According to DFT (PBEsol), the (010) face of monoclinic barium metavanadate (BaV<sub>2</sub>O<sub>6</sub>) in No. 12 (t<sub>film</sub> = 5.6 Å) has an ionization energy of 7.07 eV.